With r2SCAN, we obtain for Pd₃Tl₂BiS in R3m a ρ_calc of 10.85 g/cm³, a signed distance to the hull of all other phases (positive above) of 86 meV per atom, a cohesive energy of 3.37 eV atom⁻¹ and an electronic DOS g(EF) of 0.40 per eV per atom.
With r2SCAN+D4, we obtain for C₂H₅S₂Cl₉ in P1 a ρ_calc of 1.77 g/cm³ and a signed distance to the hull of all other phases (positive above) of 138 meV per atom.
With PBE, we obtain for BaBeNH in Pmc2₁ a ρ_calc of 4.15 g/cm³, a signed distance to the hull of all other phases (positive above) of 125 meV per atom, a cohesive energy of 3.96 eV atom⁻¹ and an electronic DOS g(EF) of 0.03 per eV per atom.
In the lab, FeTe2 (Pnnm) shows a density of 8.094 g/cm³ (frohbergite, X-ray) and a cohesive energy of 3.02 eV per atom (atomization enthalpy at 298 K, from formation enthalpy). With r2SCAN, we obtain for marcasite FeTe₂ a ρ_calc of 8.13 g/cm³, a signed distance to the hull of all other phases (positive above) of 25 meV per atom and a cohesive energy of 3.13 eV atom⁻¹.
With PBE, we obtain for Os₃Sn₃Si₄ in Im3̄m a ρ_calc of 9.57 g/cm³, a signed distance to the hull of all other phases (positive above) of 178 meV per atom, a cohesive energy of 5.41 eV atom⁻¹ and an electronic DOS g(EF) of 0.42 per eV per atom.
With r2SCAN+rVV10, we obtain for EuGaCl3 in Cmcm a ρ_calc of 4.05 g/cm³ and a cohesive energy of 3.83 eV atom⁻¹.
With r2SCAN+rVV10, we obtain for Fe₃GeO₆ in R3 a ρ_calc of 5.65 g/cm³, a signed distance to the hull of all other phases (positive above) of 50 meV per atom and a cohesive energy of 5.29 eV atom⁻¹.
Calculations on NaRhGeO₄ in P6̄ with r2SCAN yield a ρ_calc of 6.16 g/cm³, a signed distance to the hull of all other phases (positive above) of 27 meV per atom and a cohesive energy of 4.66 eV atom⁻¹.
With r2SCAN, we obtain for Mg3Ru5PdSn3 in Imm2 a ρ_calc of 9.21 g/cm³, a signed distance to the hull of all other phases (positive above) of 8 meV per atom, a cohesive energy of 4.45 eV atom⁻¹ and an electronic DOS g(EF) of 0.58 per eV per atom.
Calculations on NbRhSb in Pnma with PBE yield a ρ_calc of 9.77 g/cm³, a signed distance to the hull of all other phases (positive above) of 95 meV per atom, a cohesive energy of 5.46 eV atom⁻¹ and an electronic DOS g(EF) of 0.72 per eV per atom.
With r2SCAN, we obtain for Li₂CaAg in Fm3̄m a ρ_calc of 3.17 g/cm³, a cohesive energy of 2.08 eV atom⁻¹ and an electronic DOS g(EF) of 0.59 per eV per atom.
With r2SCAN, we obtain for TlBiO₂ in P3₁ a ρ_calc of 7.32 g/cm³ and a cohesive energy of 3.43 eV atom⁻¹.
With r2SCAN, we obtain for LiBa₂B₅O₁₀ in P2₁/m a ρ_calc of 3.93 g/cm³, a signed distance to the hull of all other phases (positive above) of -27 meV per atom and a cohesive energy of 6.46 eV atom⁻¹.
Calculations on Re₂B in I4/mcm with r2SCAN yield a ρ_calc of 18.46 g/cm³, a cohesive energy of 7.29 eV atom⁻¹ and an electronic DOS g(EF) of 0.382 per eV per atom.
With r2SCAN, we obtain for Rb₂CdF₄ in I4/mmm a ρ_calc of 4.41 g/cm³, a signed distance to the hull of all other phases (positive above) of -2 meV per atom and a cohesive energy of 3.63 eV atom⁻¹.
Calculations on Rb₃Au₃As₂ in R3̄m with r2SCAN yield a ρ_calc of 6.81 g/cm³ and a cohesive energy of 2.86 eV atom⁻¹.
Calculations on YRu in Pm-3m with r2SCAN yield a ρ_calc of 8.09 g/cm³, a signed distance to the hull of all other phases (positive above) of 32 meV per atom, a cohesive energy of 5.50 eV atom⁻¹ and an electronic DOS g(EF) of 0.60 per eV per atom.
Calculations on KV₄O₈ in C2/m with r2SCAN+U yield a ρ_calc of 4.22 g/cm³ and a signed distance to the hull of all other phases (positive above) of -2 meV per atom.
With r2SCAN+U, we obtain for KMoO₂ in R3̄m a ρ_calc of 5.03 g/cm³ and a signed distance to the hull of all other phases (positive above) of 5 meV per atom.
Calculations on NbV in Fd3̄m with PBE yield a ρ_calc of 7.52 g/cm³, a signed distance to the hull of all other phases (positive above) of 119 meV per atom, a cohesive energy of 6.11 eV atom⁻¹ and an electronic DOS g(EF) of 1.75 per eV per atom.
With r2SCAN, we obtain for Y₈Rh₃Si₉ in Pm a ρ_calc of 5.37 g/cm³, a signed distance to the hull of all other phases (positive above) of 56 meV per atom, a cohesive energy of 5.52 eV atom⁻¹ and an electronic DOS g(EF) of 0.34 per eV per atom.
Calculations on Rb2CuInBr6 in I4/m with r2SCAN+rVV10 yield a ρ_calc of 4.64 g/cm³, a signed distance to the hull of all other phases (positive above) of 24 meV per atom and a cohesive energy of 3.02 eV atom⁻¹.
With r2SCAN, we obtain for Sc3NiPd2Al3 in P-62m a ρ_calc of 5.32 g/cm³, a signed distance to the hull of all other phases (positive above) of -5 meV per atom, a cohesive energy of 4.78 eV atom⁻¹ and an electronic DOS g(EF) of 0.69 per eV per atom.
Calculations on AgAsSeS in Cc with r2SCAN yield a ρ_calc of 5.35 g/cm³, a signed distance to the hull of all other phases (positive above) of 23 meV per atom and a cohesive energy of 2.95 eV atom⁻¹.